Computed values

Sc3InAlN5 (space group I4mm), (110) surface, 8.9 Å film
functional: DFT-PBEsol
surface formation energy: 1.05 J m-2

chalcopyrite copper aluminum disulfide (space group I-42d, #122), (110) slab, 7.5 Å film
functional: DFT (LDA)
IP: 5.64 eV

ordered Hf0.5Ti0.5N (space group P4/mmm, #123)
functional: revTPSS
density of states N(E) averaged over approximately EF ± 0.4 eV: 0.384 states/eV per atom

Na3Ag2Cl5 (space group Immm, #71), neutral vacancy on the Na sublattice (site 1 of 2), 30-atom cell, from the pure elements
functional: MACE-MPA-0 (machine-learned potential)
formation energy E_f: 3.09 eV

GeSc2Se2Te2 (space group Imm2, #44), (100) slab, 8.6 Å film
functional: DFT (r2SCAN)
remark: doubtful: it includes the strain energy of another functional's geometry
surface formation energy: 0.27 J m-2

Pt2GeSi (space group Pmma)
functional: DFT-PBEsol
V/N: 15.0 Å^3/atom

lautite (CuAsS) (space group Pnma)
functional: PBE+D3(BJ)
density of states N(E) averaged over approximately EF ± 0.4 eV: 0.095 states/eV per atom

HfVO4 (space group I-4m2, #119)
functional: DFT-PBEsol
cell length a: 3.843 Å
unit-cell edge length c: 9.931 Å
crystallographic density Dx: 6.645 g/cm³
avg. NN distance rNN: 1.946 Å
average distance from Hf to its 6 nearest neighbors: 2.054 Å